Crystal & Space group & Case & Method & Remark & Result \\
\hline
monoclinic ZrO2 & - & Y_{Zr}-Ta_{Zr} pair, charge 0 & r2SCAN meta-GGA & such values missed their lab check & initial-state O 1s BE shift vs. pristine bulk (one atom, 4.2 Å from defect center) -0.14 eV \\
monoclinic HfO2 & P21/c & Lu on Hf's site next to interstitial F, charge -2 & r2SCAN meta-GGA & such values missed their lab check & initial-state O 1s BE shift vs. pristine bulk (one atom, 3.1 Å from defect center) -0.42 eV; O 1s binding energy shift from the defect-free crystal in the initial-state approximation, for one atom 3.3 Å from the defect centre (lower value of 2 site types at this distance) -0.56 eV; initial-state ΔEB(O 1s) w.r.t. perfect crystal (one atom at r = 3.3 Å from defect center, higher-valued of 2 site types at this r) -0.50 eV; initial-state O 1s BE shift vs. pristine bulk (one atom, 3.5 Å from defect center) -0.62 eV; initial-state O 1s BE shift vs. pristine bulk (one atom, 3.6 Å from defect center) -0.53 eV \\
β-Ga2O3 & - & H_{i}-Sn_{Ga} pair, charge 0, on the Ga site with 6 O at 1.94 to 2.07 Å & r2SCAN meta-GGA & such values missed their lab check & initial-state contribution to the O 1s XPS binding-energy shift from the pristine crystal, averaged over 2 atoms 3.5 Å from the defect centre -0.24 eV \\
hexagonal La2O3 & - & Sr_{La}-Al_{La} pair, charge -1 & r2SCAN meta-GGA & such values missed their lab check & initial-state ΔEB(O 1s) w.r.t. perfect crystal (one atom at r = 4.3 Å from defect center, higher-valued of 2 site types at this r) -0.20 eV; initial-state O 1s BE shift vs. pristine bulk (one atom, 4.8 Å from defect center) -0.05 eV; initial-state O 1s BE shift vs. pristine bulk (one atom, 5.3 Å from defect center) -0.38 eV \\